compound	symmetry	system	method	volume per atom [Å3/atom]
V2Se	P4/nmm	-	r2SCAN+D3(BJ)	15.4
Al3In5	Amm2	-	HSE06	23.2
MgBeGe2P4	#82	+1% isotropic strain within the (110) plane	r2SCAN	20.0
Sn4Ge	#87	-	r2SCAN	25.2